Simulation summary

Within r²SCAN+rVV10, the band of the antisymmetric deformation of CH3 bonded to Si (mixed with the umbrella of CH3 bonded to N; 6 modes per cell) at the reacting site after the step SiMe3(NMe2) → SiMe3* + NMe2* on bare Si(100), with buckled dimers (p(2×2)) (1.2 nm² cell) (remark: not checked against measurements; this method's intensities are noisy on Si and Ge, and weak ones by twofold or more; the product may have lower forms) is found to have an IR intensity per cell with the field normal to the surface of 4.6 km/mol.